* Ru(acac)2(CO)2/O2/H2 thermal ALD process for Ru on Ru(10-15), doses: 10 Pa for 2 s then 100 Pa for 10 s then 100 Pa for 10 s, with 5 s purges, acac: acetylacetonate: a mean-field microkinetic model on r²SCAN+rVV10//rev-vdW-DF2 (worse than guessing on published processes) (remark: this model missed its lab check; every site acts as a step edge in the model; the precursor already loosens a ligand as it lands; the model has no sink for the precursor's carbon, so any that stays limits growth) minimum temperature of the ALD window, scanned from 50 to 400 °C 75 °C
* thermal ALD of Ir on Ir(111) from IrH(PF3)4, then O2, then H2, doses: 10 Pa for 2 s then 100 Pa for 10 s then 100 Pa for 10 s, with 5 s purges: a mean-field microkinetic model on rev-vdW-DF2 (worse than guessing on published processes) (remark: this model missed its lab check; the film may be impure) minimum temperature of the ALD window, scanned from 50 to 400 °C 50 °C, T_max of the ALD window (temperature scan from 50 to 400 °C) 175 °C
* thermal ALD of Rh on Rh(111) from Rh(C2H4)2Cp, then O3, doses: 10 Pa for 2 s then 100 Pa for 10 s, with 5 s purges: a mean-field microkinetic model on optB88-vdW//rev-vdW-DF2 (worse than guessing on published processes) (remark: this model missed its lab check; depends on steps whose barriers are unknown; the model has no sink for the precursor's carbon, so any that stays limits growth) minimum temperature of the ALD window, scanned from 50 to 400 °C 150 °C
* thermal ALD of Mo on Mo(110) from Mo(PhMe)2, then O2, then NH3, doses: 10 Pa for 2 s then 100 Pa for 10 s then 100 Pa for 10 s, with 5 s purges: a mean-field microkinetic model on r²SCAN+rVV10//rev-vdW-DF2 (worse than guessing on published processes) (remark: this model missed its lab check; depends on steps whose barriers are unknown; the model has no sink for the precursor's carbon, so any that stays limits growth; saturation is unsure, as dense layers rebuild the surface) minimum temperature of the ALD window, scanned from 50 to 400 °C 400 °C
* thermal ALD of WSi2 on Si-terminated tetragonal WSi2(112) using WBr5, SiH4 and H2 in sequence, doses: 10 Pa for 2 s then 100 Pa for 10 s then 100 Pa for 10 s, with 5 s purges: a mean-field microkinetic model on rev-vdW-DF2 (worse than guessing on published processes) (remark: this model missed its lab check; growth from the precursor alone may be false; some by-products' volatility is assumed; whether it grows is reversed if a metal atom can join or leave the film with one halogen; saturation is unsure, as dense layers rebuild the surface; rests on which adsorbates are assumed to crowd each other; by-products leave only because the model's crowding weakens their binding; a dose's limit may be the assumed depth at some temperatures) minimum temperature of the ALD window, scanned from 50 to 400 °C 275 °C, T_max of the ALD window (temperature scan from 50 to 400 °C) 400 °C